Calculated properties

crystal & symmetry & functional & result \\
\hline
KClO3 phase II & - & DFT (r2SCAN) & ab-plane effective electron mass 1.4 mₑ; effective electron mass in the c direction 1.1 mₑ \\
langasite-type Sr3Fe3NbSi2O14 & - & r²SCAN+U & ab-plane effective electron mass 23 mₑ; effective electron mass in the c direction 7.8 mₑ \\
K3Ce2TiSe6 & C2/m & r²SCAN+rVV10 & me* (5° from [10−1]) 1.8 mₑ; me* along [101] 2.5 mₑ; electron mass parallel to the b-axis 3.8 mₑ \\
RbMn4(PO4)3 & Pnnm & r²SCAN+U & me* along a 0.50 mₑ; effective electron mass in the c direction 0.52 mₑ; electron mass parallel to the b-axis 0.59 mₑ \\
BaUP2S8 & P4_2/mbc & r²SCAN+rVV10 & effective electron mass in the c direction 11 mₑ \\
ilmenite-type LiTaO3 & R-3 & DFT (r2SCAN) & ab-plane effective electron mass 3.1 mₑ; effective electron mass in the c direction 11 mₑ \\
Cs3LiMg2Br8 & P-3m1 & r²SCAN+rVV10 & ab-plane effective electron mass 0.38 mₑ; effective electron mass in the c direction 0.37 mₑ \\
CdNpTiO6 & P-31c & DFT (r2SCAN) & ab-plane effective electron mass 3.1 mₑ; effective electron mass in the c direction 3.4 mₑ \\
Tl3Tb2ErSe6 & C2/m & r²SCAN+rVV10 & me* along a 0.52 mₑ; electron mass parallel to the b-axis 0.54 mₑ; electron effective mass perpendicular to the ab plane 2.8 mₑ \\
TlNO2 & P3_121 & DFT (r2SCAN) & ab-plane effective electron mass 0.94 mₑ; effective electron mass in the c direction 2.1 mₑ \\
Rb2Cu2GeCl6 & C2/m & r²SCAN+rVV10 & mn* at 15° to the bc-plane normal 0.58 mₑ; electron mass transverse to that direction 0.36 mₑ \\
Mn2TiO6 & C2/m & r²SCAN+U+rVV10 & effective electron mass in the c direction 1.8 mₑ; electron mass parallel to the b-axis 1.9 mₑ; conduction-band effective mass along the bc-plane normal 35 mₑ \\